crystal  symmetry  method  remark  result
TaPdNi$_2$  P4/mmm, No. 123  PET-OMat-S (machine-learned potential)  without LO-TO splitting  top zone-centre optical mode 231 cm⁻¹
CaPt$_2$GaSn  P4/nmm, No. 129  SOGGA  -  V/N 20 Å^3/atom
Zn2Sn2P3Sb  C2  GGA-PBEsol  -  calculated electronic band gap 0.3 eV
Ga$_3$AlSbAs$_3$  P3m1, No. 156  BEEF-vdW  without LO-TO splitting  top zone-centre optical mode 342 cm⁻¹